rhombohedral In$_{4}$GaBi$_{5}$ (R3m, no. 160), using the In$_{4}$GaSb$_{5}$ cell parameters; LDA (remark: doubtful); N(E) within ~0.2 eV of E$_{F}$ 0.096 states/eV per atom